Calculated properties

Task: estimate the HSE06 hybrid DFT result for the (10-10) face of In2AlAs3 [No. 186] (10.9 Å film).
Answer: ionisation energy 5.3 eV

Task: estimate the HSE06 hybrid DFT result for the (110) surface of GaAlNP [Pmc21] (12.1 Å film).
Answer: ionisation energy 5.7 eV

Q: What does HSE06 hybrid DFT give for the (100) face of In3Al2P3As2 [No. 44] (6.1 Å film)?
A: The ionisation energy is 5.5 eV.

Q: What does TASK give for the (100) face of Ge2STe [No. 11] (5.8 Å film) (remark: doubtful: the cell's symmetry or starting geometry may have kept it from a lower structure)?
A: The ionisation energy is 4.2 eV.

Task: estimate the r2SCAN+D3(BJ) result for an atomically thin sheet of ZrS2I2 [No. 2] (1 layer).
Answer: ionisation energy 6.4 eV

Task: estimate the DFT-LDA result for the (010) face of Cs2NH5 [No. 8] (10.9 Å film).
Answer: ionisation energy 3.4 eV

Q: What does HSE06 hybrid DFT give for the (010) face of Ga2BiSbO8 [No. 65] (10.0 Å film)?
A: The ionisation energy is 8.8 eV.

Task: estimate the r2SCAN meta-GGA result for the (11-20) face of CaZnGe [No. 194] (8.5 Å film).
Answer: ionisation energy 3.7 eV

Task: estimate the HSE06 hybrid DFT result for As_Se in a sheet of Th2S2SeH2 (1 in 4).
Answer: ionisation energy 7.4 eV

Q: What does r2SCAN meta-GGA give for the (001) face of Fr2SnI4 [No. 139] (9.6 Å film)?
A: The ionisation energy is 4.2 eV.

Q: What does rMS-RPBEl give for the (010) surface of InAl4PAs4 [Cm] (8.1 Å film)?
A: The ionisation energy is 5.4 eV.

Task: estimate the HSE06 hybrid DFT result for the (010) face of Mg2HgSe3 [No. 9] (12.7 Å film).
Answer: ionisation energy 6.6 eV